Simulation summary

We ran PBEsol ΔSCF on r2SCAN+rVV10 geometries on a surface Al atom (bonded to 3 O, and to C of the adsorbate; level with the adsorbate-free surface's top heavy atom) beside reacted SiMe3(NMe2) (split into C4H12NSi (on Al and O) and CH3 (on Al)) on bare a-Al2O3 (adsorption density 0.90 nm⁻²) (remark: its lab check passed, but had no case like this; one small patch, and a learned potential made the glass; other products may be lower) and found that its ΔE_B(Al 2p3/2) relative to the substrate line is -0.94 eV.